First-principles data

We ran rev-vdW-DF2 on P4SeO7 [P-1] and found that its maximum distance from O to its first-shell neighbors is 1.713 angstrom.
When Ge1 Hf1 O4 [Cmmm] (-1.2% biaxial strain in the (100) plane) is calculated with HSE06, the maximum distance from O to its first-shell neighbors is 2.066 angstrom and the strain component in the direction normal to (100) is 0.615 %.
When C6H7NO3 [P2_1/m] (at 6 GPa) is calculated with r2SCAN+D3(BJ), the maximum distance from O to its first-shell neighbors is 1.446 angstrom and the ΔV/V0 is -18.96 %.
When montroydite (HgO) (-1.5% uniaxial strain along [100]) is calculated with r2SCAN+D3(BJ), the maximum distance from O to its first-shell neighbors is 2.060 angstrom and the average lateral strain is 0.691 %.
When Cu1 O2 Sn1 [C2/m] (-4.5% biaxial strain in the (010) plane) is calculated with r2SCAN+D3(BJ), the maximum distance from O to its first-shell neighbors is 1.922 angstrom and the strain component in the direction normal to (010) is 1.119 %.
When Ca1 Cd1 Cu4 O6 [Pmm2] is calculated with r2SCAN, the maximum distance from O to its first-shell neighbors is 2.020 angstrom.
When Br1 Cd2 Cl3 O4 Pb4 [P1] (+0.75% biaxial strain in the (010) plane) is calculated with r2SCAN+rVV10, the maximum distance from O to its first-shell neighbors is 2.353 angstrom and the strain component in the direction normal to (010) is -0.643 %.
We ran r2SCAN on Ga4 O8 Ti1 [C2/m] (at 6 GPa) and found that its maximum distance from O to its first-shell neighbors is 2.043 angstrom and its ΔV/V0 is -3.587 %.